PBEsol gives Ru$_9$Rh (No. 187) (under biaxial strain of -1% in the (0001) plane) a density of states within about 0.2 eV of the Fermi level of 0.808 states/eV per atom, an energy relative to the unstrained cell of 6.258 meV/atom and a mean in-plane stress, positive in tension of -7.621 GPa. r²SCAN gives SnGe$_3$ (No. 186) (under uniaxial strain of +3% in the [0001] direction) a density of states within about 0.2 eV of the Fermi level of 0.049 states/eV per atom, an energy relative to the unstrained cell of 8.794 meV/atom and a uniaxial stress, positive in tension of 3.685 GPa. SCAN predicts that TiHfRu$_2$N$_2$ (No. 99) has a density of states within about 0.2 eV of the Fermi level of 1.116 states/eV per atom. PBEsol gives HfZr$_2$Ni$_3$Al$_3$ (No. 38) (under biaxial strain of +0.75% in the (001) plane) a density of states within about 0.2 eV of the Fermi level of 0.484 states/eV per atom, an energy relative to the unstrained cell of 1.443 meV/atom and a mean in-plane stress, positive in tension of 1.850 GPa. PBEsol predicts that As$_4$O$_4$SeTe (No. 12) has a density of states within about 0.2 eV of the Fermi level of 0.027 states/eV per atom. r²SCAN predicts that Ti$_2$ZrCN$_2$ (No. 139) (-4.5% (110) biaxial strain, out-of-plane dimension fixed) has a density of states within about 0.2 eV of the Fermi level of 0.333 states/eV per atom, an energy relative to the unstrained cell of 109.4 meV/atom and a mean in-plane stress, positive in tension of -40.59 GPa. LDA predicts that TaNiAl$_2$ (No. 119) (under uniaxial strain of +1% in the [110] direction) has a density of states within about 0.2 eV of the Fermi level of 0.750 states/eV per atom, a mean Fermi velocity of 3.172 10⁵ m/s and an energy relative to the unstrained cell of 1.042 meV/atom. PBE predicts that Ti (Im-3m) has a density of states within about 0.2 eV of the Fermi level of 2.306 states/eV per atom and a mean Fermi velocity of 2.952 10⁵ m/s. PBE predicts that TiMnN (No. 119) has a density of states within about 0.2 eV of the Fermi level of 0.574 states/eV per atom, a spin polarisation near the Fermi level of -13.69 % and a largest spin moment on one atom of 2.817 μB. r²SCAN gives WNbO4 (Cmmm) a density of states within about 0.2 eV of the Fermi level of 0.476 states/eV per atom. PBEsol gives IrPt7 (Cmmm) (-1.5% biaxial strain in the (001) plane, other dimensions held) a density of states within about 0.2 eV of the Fermi level of 1.570 states/eV per atom, an energy relative to the unstrained cell of 13.90 meV/atom and a mean in-plane stress, positive in tension of -10.56 GPa. LDA+U gives CuSnO$_2$ (No. 99) (in the CdSnO$_2$ lattice) a density of states within about 0.2 eV of the Fermi level of 0.514 states/eV per atom and a mean Fermi velocity of 2.752 10⁵ m/s. PBE gives Zr$_2$Al (No. 140) a density of states within about 0.2 eV of the Fermi level of 1.089 states/eV per atom. LDA predicts that CdSiN$_2$ (No. 187) has a density of states within about 0.2 eV of the Fermi level of 0.471 states/eV per atom and a mean Fermi velocity of 3.806 10⁵ m/s. PW91 gives Ti$_4$O$_5$ (No. 87) a density of states within about 0.2 eV of the Fermi level of 0.446 states/eV per atom. PBE gives CoFeN$_2$ (No. 115) (under biaxial strain of +1.6% in the (001) plane) a density of states within about 0.2 eV of the Fermi level of 0.654 states/eV per atom, a mean Fermi velocity of 3.302 10⁵ m/s, an energy relative to the unstrained cell of 4.314 meV/atom and a mean in-plane stress, positive in tension of 4.155 GPa. LDA predicts that Ru$_2$PtNi (No. 156) has a density of states within about 0.2 eV of the Fermi level of 1.279 states/eV per atom and a mean Fermi velocity of 3.183 10⁵ m/s. BLYP gives Ta2W2Mo (I4mm) (+3% biaxial strain in the (001) plane) (remark: doubtful: the differences between the cells may be largely numerical noise or rounding) a density of states within about 0.2 eV of the Fermi level of 0.577 states/eV per atom. PBEsol predicts that Pt$_6$GeSi$_2$ (No. 157) has a density of states within about 0.2 eV of the Fermi level of 0.177 states/eV per atom. PBEsol predicts that WReO$_6$ (No. 123) (at 3 GPa) has a density of states within about 0.2 eV of the Fermi level of 0.163 states/eV per atom. PBE predicts that θ-Ga$_2$Cu (No. 123) has a density of states within about 0.2 eV of the Fermi level of 0.354 states/eV per atom. PBE gives GaP (P63/mmc) a density of states within about 0.2 eV of the Fermi level of 0.386 states/eV per atom and an energy relative to the zinc blende structure of 446.8 meV/atom. PBEsol+SOC predicts that HfTiN$_2$ (No. 187) has a density of states within about 0.2 eV of the Fermi level of 0.281 states/eV per atom. PBE gives Ag3Au5 (I4/mmm) (+2% biaxial strain in the (110) plane, other dimensions held) (remark: doubtful: the k-mesh, or the interpolation on it, may be too coarse) a density of states within about 0.2 eV of the Fermi level of 0.287 states/eV per atom.